Calculated properties

Li8Sb (P-3m1), (10-12) slab; r2SCAN; surface energy 0.53 J/m2
niobium(IV) oxide (NbO2) (P2_1/c), (0 1 1) slab; r2SCAN+rVV10 (remark: perhaps lowered by a distortion); surface energy 1.19 J/m2
La2SrO4 (Pnma), (1 0 0) slab; r2SCAN; surface energy 0.83 J/m2
GaBeBO4 (I-4), (1 0 0) slab; r2SCAN; surface energy 0.85 J/m2
Ti2NbTe6 (P-31m), (0001) surface; r2SCAN+D4; surface energy 0.15 J/m2
Pb2Si3O12Te2 (P2_13), (1 0 0) slab; r2SCAN; surface energy 0.90 J/m2
Bi3Nd5 (P6_3/mcm), (11-22) slab; r2SCAN+rVV10; surface energy 1.04 J/m2
Cu2AgPSe4 (I-4), (1 2 1) slab; r2SCAN (remark: may be polar); surface energy 0.31 J/m2